Simulation summary

| Compound | Space group | System | Method | Remark | ⁴³Ca quadrupolar coupling constant C_Q [MHz] | net spin within the atom's Voronoi cell [electrons] |
|---|---|---|---|---|---|---|
| alpha-Al2O3 | R-3c | C on O's site next to Ca on Al's site, charge 0, spin 1/2, about C1 symmetry, nucleus: Ca with 5 O at 2.10 to 2.48 Å and 1 C at 2.31 Å, part of the defect, 2.31 Å from the atom with the most spin | PBEsol on HSE06 geometries | this charge is never the stable one | -5.27 | 0.010 |